Computed values

When the hexagonal Y-Pt-Ag-In compound Y3Pt2AgIn3(10-10) surface [P-62m, No. 189] (t_film = 20.0 Å) is calculated with MACE-MPA-0 (machine-learned potential), the surface energy is 1.13 J/m².
When Lu substituting for Mo in scheelite-type BaMoO4 [I41/a] (1 in 4) is calculated with PBEsol, the computed widest band gap in the vicinity of the Fermi level is 2.287 eV and the computed HOMO-LUMO gap is 0.218 eV. Experiment gives undoped BaMoO4 (scheelite, I41/a) an optical gap of 4.3 eV (powder, solid-state synthesis at 900 C, crystallite size 154 nm, UV-Vis absorption).
We ran PBEsol on tetragonal Pd4P (palladium phosphide) [I41/a, No. 88] and found that its enthalpy of formation is -0.43 eV atom⁻¹.
We ran r2SCAN on HfZr3Ti2N4 [Cm] and found that its reflectance R at λ = 589 nm is 51.68 %, its refractive index at 589 nm is 2.873, its extinction coefficient κ (λ = 589 nm) is 2.964, its refractive index at 193 nm is 2.122 and its extinction coefficient κ (λ = 193 nm) is 1.630.
We ran SOGGA on tetragonal Ti-Cr-Ag compound Ti2CrAg [P4/mmm, No. 123] and found that its enthalpy of formation is -0.03 eV atom⁻¹.
We ran BEEF-vdW on a neutral vacancy on the Ca sublattice (V(Ca)) in triclinic Sr2CaIn2As4 (strontium calcium indium arsenide) [P-1, No. 2] (36-atom supercell, elemental reference states) (remark: doubtful: it includes the strain energy of another functional's geometry) and found that its E_form is 2.59 eV.
We ran r²SCAN0 on orthorhombic Mg3Zn4O7 (magnesium zinc oxide) [Imm2, No. 44] and found that its computed widest band gap in the vicinity of the Fermi level is 4.465 eV and its computed HOMO-LUMO gap is 4.465 eV.
When rhombohedral CuBiSeTe [R-3m, No. 166] is calculated with HSE06+D3, the unit cell dimension a is 4.224 Å, the c is 41.66 Å, the density ρ is 7.416 g/cm3, the mean nearest-neighbour distance is 2.720 Å and the mean layer spacing is 13.88 Å.